First-principles data

We ran rev-vdW-DF2 on the H-transfer step from adsorbed CH3CH2CH2CH3 to the Ru(0001) surface, CH3CH2CH2CH3* → CH3CH2CH2CH2* + H* (remark: not checked against measurements) and found that its reaction energy (each species adsorbed separately) is -0.25 eV. We ran r²SCAN+rVV10 on a surface Al atom (bonded to 6 Ru and 4 Al, and to C of the adsorbate; level with the adsorbate-free surface's top heavy atom) beside reacted GaMe3 (split into CH3Ga (on Ru), CH3 (on Ru) and CH3 (on Al and Ru)) on bare (110) face of RuAl (θ = 1.00 nm⁻²) (remark: other products may be lower) and found that its shortest bond length Al-Ru is 2.56 Å, its longest bond length Al-Ru is 2.64 Å, its shortest bond length Al-Al is 2.90 Å, its longest bond length Al-Al is 3.02 Å and its bond length Al-C (to the adsorbate) is 2.25 Å.